Simulation summary

At the ωB97M-V/C-PCM//B3LYP-D4 level, the formation of H2SO4 and GeH(OH)(SiH3)2 from S(O)2(OH)(OOH) and GeH2(SiH3)2 in aqueous solution (undissociated molecules at 1 mol/L in pure water, no explicit solvent) (remark: checked against only a few measurements) shows a Gibbs free energy change for the reaction at 25 °C of -360.6 kJ/mol.
At the LC-ωPBE-D3(BJ)/SMD//B3LYP-D4 level, the aqueous reaction NH2OH + GeH(OH)(GeH3)2 → GeH(OH)(GeH3)(ONH2) + GeH4 (undissociated molecules at 1 mol/L in pure water, no explicit solvent) (remark: checked against only a few measurements) shows a Gibbs free energy change for the reaction at 25 °C of -4.5 kJ/mol.
At the LC-ωPBE-D3(BJ)/SMD//B3LYP-D4 level, the aqueous process yielding P(O)(OH)2(OGe(GeH3)3) + GeH3(OH) from H3PO4 + Ge(GeH3)3(OGeH3) (undissociated molecules at 1 mol/L in pure water, no explicit solvent) (remark: checked against only a few measurements) shows a Gibbs free energy change for the reaction at 25 °C of -22.6 kJ/mol.
At the ωB97M-V/SMD//B3LYP-D4 level, the aqueous reaction H2O2 + H4O4Si2 (SMILES O[Si]1(O)O[SiH2]O1) → Si(OH)2(OOH)(OSiH2OH) (undissociated molecules at 1 mol/L in pure water, no explicit solvent) (remark: checked against only a few measurements) shows a Gibbs free energy change for the reaction at 25 °C of -55.4 kJ/mol and an E_el(products) − E_el(reactants) of -99.0 kJ/mol.
At the PBE0-D3(BJ)/SMD//B3LYP-D4 level, the aqueous reaction SiF3(NHCH3) + H2O → CH3(NH2) + SiF3(OH) (undissociated molecules at 1 mol/L in pure water, no explicit solvent) (remark: checked against only a few measurements) shows a Gibbs free energy change for the reaction at 25 °C of -36.4 kJ/mol.
At the PBE0-D3(BJ)/SMD//B3LYP-D4 level, the aqueous reaction C6H16Si4 (SMILES C1[SiH]2C[SiH]3C[SiH]1C[SiH](C2)C3) + HF → C6H17FSi4 (SMILES C[SiH]1C[SiH]2C[SiH](F)C[SiH](C1)C2) (undissociated molecules at 1 mol/L in pure water, no explicit solvent) (remark: checked against only a few measurements; the continuum hydrates HF too weakly) shows a Gibbs free energy change for the reaction at 25 °C of -89.2 kJ/mol.
At the r²SCAN-D4/SMD//B3LYP-D4 level, the aqueous reaction HOCl + H16OSi10 (SMILES O[SiH]1[SiH]2[SiH2][SiH]3[SiH2][SiH]([SiH2]2)[SiH2][SiH]1[SiH2]3) → HCl + H16O2Si10 (SMILES O[Si]1(O)[SiH]2[SiH2][SiH]3[SiH2][SiH]([SiH2]2)[SiH2][SiH]1[SiH2]3) (undissociated molecules at 1 mol/L in pure water, no explicit solvent) (remark: checked against only a few measurements) shows a Gibbs free energy change for the reaction at 25 °C of -346.5 kJ/mol.
At the ωB97M-V/C-PCM//B3LYP-D4 level, the aqueous reaction Si(NH2)2(NHSiH3)2 + H2O2 → NH3 + Si(NH2)(OOH)(NHSiH3)2 (undissociated molecules at 1 mol/L in pure water, no explicit solvent) (remark: checked against only a few measurements) shows a Gibbs free energy change for the reaction at 25 °C of -39.4 kJ/mol.